DFT results

DFT-LDA gives the (110) facet of B11 AgZr [#129] (7.3 Å slab) a work function of 4.38 eV.

r2SCAN+D3(BJ) predicts that a 2D slab of silicon(IV) sulfide (SiS2) [#137] (number of layers: 1) has an ionization energy of 5.84 eV.

WC gives Ti3Ge2Si4 [#21] (remark: doubtful: it includes the strain energy of another functional's geometry) a formation energy of -0.56 eV per atom.

DFT (PBE) gives GeSi3C3Sn [#156] a density of states within about 0.4 eV of the Fermi level of 0.132 states/eV per atom.